formula & space group & case & method & n (film, λ = 248 nm) & imaginary refractive index k of the film at 248 nm \\
\hline
Ta2Bi4SrO11Te & Pmc2_1 & gap: HSE06, wavelength: 248, period: 100, width: 30, height: 240 & r2SCAN with the gap of HSE06, with independent particles & 2.76 & 1.59 \\
Ti2InO5 & C2/m & gap: HSE06, wavelength: 248, period: 100, width: 30, height: 150 & r2SCAN with the gap of HSE06, with independent particles & 2.75 & 1.24 \\
Ti2PbBaO6 & I4mm & gap: own, wavelength: 248, period: 100, width: 30, height: 150 & r2SCAN with the gap of VASP's r2SCAN, with independent particles & 2.62 & 1.59 \\
Li14Mg4Cd2ZnSi7Te28 & I-4 & gap: HSE06, wavelength: 248, period: 100, width: 30, height: 150 & r2SCAN with the gap of HSE06, with independent particles & 2.78 & 1.60 \\
SrYBi3Nb2O11Te & P21 & gap: HSE06, wavelength: 248, period: 100, width: 30, height: 150 & r2SCAN with the gap of HSE06, with independent particles & 2.64 & 1.64 \\
SrAg2SiSe4 & I222 & gap: own, wavelength: 248, period: 100, width: 30, height: 150 & r2SCAN, with independent particles & 2.58 & 1.39 \\
Ni4La7SrSe8S8 & Cm & gap: HSE06, wavelength: 248, period: 100, width: 30, height: 150 & PBEsol, with independent particles & 2.60 & 2.07 \\
ThPt2Se4 & I4_1/a & gap: own, wavelength: 248, period: 100, width: 30, height: 150 & r2SCAN, with independent particles & 2.70 & 1.96 \\
ZrPb6O8 & P2_1/c & gap: HSE06, wavelength: 248, period: 100, width: 30, height: 150 & r2SCAN with the gap of HSE06, with independent particles & 2.78 & 1.59 \\
IrNiLa2Si2 & Imm2 & gap: HSE06, wavelength: 248, period: 100, width: 30, height: 150 & r2SCAN, with independent particles & 2.05 & 1.83 \\